Computed values

Formula & Symmetry & System & Functional & Lowest energy to swap two atoms with a machine-learned force field (MLFF-optimized cells, not reoptimized by DFT) [eV] & E(lowest other ordering) − E(crystal) from an ML potential (ML-relaxed cells without DFT relaxation, smallest cells only unless clearly negative in another) [meV per atom] \\
\hline
PdVTi2 & P4/mmm, no. 123 & pair: Ti V & a learned potential & 0.51 & 149 \\